Computed values

gas-phase reaction MnCp(CO)2(NCMe) → MnCp(CO)2 + MeCN, NCMe: acetonitrile by PBE0-D3(BJ) -> interatomic distance from manganese to the nitrogen atom of the leaving ligand in the reactant 1.901 Å, total Wiberg-Mayer bond order to the leaving ligand 0.50, relaxed force constant of the bond that breaks 190 N/m, Bader charge of the leaving ligand in the reactant -0.06 e, bond snapping energy (electronic, unrelaxed fragments) 157 kJ/mol